Computed values

We ran r²SCAN+U on the (10-1) surface of CaLa2MoO6 [P21/c] (ending in O over O and O, from the bulk band edges) and found that its ionisation energy is 3.9 eV.

When N on O's site next to Nb on Zr's site in monoclinic ZrO2 [P21/c] is calculated with PBE0, the pairing energy for N_O^{••} + Nb_Zr^{•} -> (N_O-Nb_Zr)^{•••} (> 0 is attractive) is -0.25 eV, the pairing energy for N_O′ + Nb_Zr^{•} -> (N_O-Nb_Zr)^{×} (> 0 is attractive) is 0.60 eV, the pairing energy for N_O′ + Nb_Zr^{×} -> (N_O-Nb_Zr)′ (> 0 is attractive) is 0.15 eV and the pairing energy for N_O′ + Nb_Zr′ -> (N_O-Nb_Zr)′′ (> 0 is attractive) is -0.21 eV.

We ran r²SCAN+rVV10 on the anti-Ruddlesden–Popper Ca4Bi2O (107) surface (top layer half a layer of CaBi2, then Ca) and found that its surface energy is 0.9 J/m².

When the rhombohedral Bi3Se4 (0001) surface [R-3m] (top layer Se, then Bi) is calculated with r²SCAN+rVV10, the Δz of surface Se (positive away from the slab center) is 0.01 Å.

We ran r²SCAN+rVV10 with HSE06 band edges on the point defect Cl_O in rhombohedral Bi6WO12 [R-3] (on the 18f position with (x, y, z) = (0.04, 0.17, 0.88)) (remark: further charges may be stable) and found that its full width at half maximum of the emission band at 300 K for hole capture at charge 0 is 0.57 eV.

We ran HSE06 on the point defect V_Mg in tetragonal MgZrN2 [I41/amd] and found that its (+4/-2) level relative to the valence band maximum is 0.49 eV and its (+4/-2) level's depth below the conduction band minimum is 1.11 eV.

When the point defect Bi_Ba in monoclinic BaBiBS4 [C2/m] (at the chemical potential limit most favorable to the defect) is calculated with r²SCAN with HSE06 band edges (remark: further charges may be stable; From another starting structure this defect rearranged the whole cell, so a lower form exists, its energies are upper limits, and its levels may be wrong), the formation energy E_f of the defect with charge +1 for a Fermi level at the top of the valence band is -1.33 eV.

We ran r²SCAN with HSE06 band edges on the point defect Sn_In in tetragonal Cu2InAlS4 [I-42m] (at the chemical potential limit most favorable to the defect) and found that its E_form (EF at midgap) is 0.63 eV.